First-principles data

Li3SbSe2Te2 (Cmm2)
functional: r²SCAN
remark: without LO-TO splitting
highest zone-center phonon: 357 cm-1

Sc2NiPd intermetallic (P4/mmm)
functional: GGA-PBEsol
lowest optical phonon at the zone centre (negative if imaginary): 111.0 cm⁻¹